With HSE06 hybrid DFT, we obtain for Bi on a lattice site (Bi_Si) in diamond cubic silicon (charge 0, spin 1/2, about Td symmetry, nucleus: Si with 4 Si at 2.36 Å, 3.86 Å from the atom with the most spin, mean of 12 alike) (remark: the cell is far too small for this state; the isotropic part lacks core polarization) an isotropic hyperfine interaction with the ²⁹Si nucleus of -0.26 MHz and an anisotropic part b of the silicon-29 hyperfine interaction (where A∥ = a + 2b) of -0.58 MHz. With HSE06 hybrid DFT, we obtain for Al on Si's site next to F on O's site in HfSiO4 (I41/amd) (charge -1, spin 1/2, about Cs symmetry, nucleus: Si with 4 O at 1.60 to 1.63 Å, 3.64 Å from the atom with the most spin, mean of 2 alike) (remark: this charge is never the stable one; the isotropic part lacks core polarization) an isotropic hyperfine interaction with the ²⁹Si nucleus of -0.77 MHz and an anisotropic part b of the silicon-29 hyperfine interaction (where A∥ = a + 2b) of -1.00 MHz. With DD-PBE0 on HSE06 geometries, we obtain for the B-Al pair (B_Si–Al_Si) in orthorhombic Si2N2O (disilicon dinitride oxide) (Cmc21) (charge +1, spin 3/2, about C1 symmetry, nucleus: Si with 1 O at 1.60 Å and 3 N at 1.70 to 1.77 Å, 3.45 Å from the atom with the most spin) (remark: the isotropic part lacks core polarization) an isotropic hyperfine interaction with the ²⁹Si nucleus of 9.45 MHz and an anisotropic part b of the silicon-29 hyperfine interaction (where A∥ = a + 2b) of 0.20 MHz. With r2SCAN on HSE06 geometries, we obtain for the S-Hf pair (S_O–Hf_Si) in α-quartz silicon dioxide (P3221) (charge +3, spin 1/2, about C1 symmetry, nucleus: Si with 3 O at 1.59 Å and 1 S at 2.34 Å, 2.34 Å from the atom with the most spin) (remark: the isotropic part lacks core polarization) an isotropic hyperfine interaction with the ²⁹Si nucleus of 23.8 MHz and an anisotropic part b of the silicon-29 hyperfine interaction (where A∥ = a + 2b) of 0.93 MHz. With PBEsol on HSE06 geometries, we obtain for the Mg-C pair (Mg_Si–C_Si) in 4H-silicon carbide (P63mc) (4H polytype, charge -1, spin 1/2, on the quasi-cubic site of Si and the quasi-cubic site of Si, about C1 symmetry, nucleus: Si with 4 C at 1.87 to 1.92 Å, 4.29 Å from the atom with the most spin) (remark: the isotropic part lacks core polarization) an isotropic hyperfine interaction with the ²⁹Si nucleus of -3.47 MHz and an anisotropic part b of the silicon-29 hyperfine interaction (where A∥ = a + 2b) of -3.49 MHz. Calculations on Si-site Os (Os_Si) in β-silicon nitride (charge +2, spin 1, about Cs symmetry, nucleus: Si with 4 N at 1.71 to 1.79 Å, 3.1 Å from the atom with the most spin, mean of 2 alike) with HSE06 hybrid DFT (remark: the ground state is unsure; the isotropic part lacks core polarization) yield an isotropic hyperfine interaction with the ²⁹Si nucleus of -6.28 MHz and an anisotropic part b of the silicon-29 hyperfine interaction (where A∥ = a + 2b) of -0.96 MHz. With r2SCAN on HSE06 geometries, we obtain for Si-site Ir (Ir_Si) in zinc-blende SiGe (an ordered alloy, charge 0, spin 1/2, about C3v symmetry, nucleus: Si with 4 Ge at 2.40 Å, 6.9 Å from the atom with the most spin, mean of 3 alike) (remark: the isotropic part lacks core polarization) an isotropic hyperfine interaction with the ²⁹Si nucleus of -3.59 MHz and an anisotropic part b of the silicon-29 hyperfine interaction (where A∥ = a + 2b) of -0.46 MHz. With DD-PBE0 on HSE06 geometries, we obtain for Si on Ga's site next to a vacancy of P in zinc-blende GaP (F-43m) (charge -1, spin 1/2, about C1 symmetry, nucleus: Si with 3 P at 2.32 to 2.36 Å, part of the defect, 3.49 Å from the atom with the most spin) (remark: a lower, rearranged state exists; the isotropic part lacks core polarization) an isotropic hyperfine interaction with the ²⁹Si nucleus of -106 MHz and an anisotropic part b of the silicon-29 hyperfine interaction (where A∥ = a + 2b) of -4.20 MHz.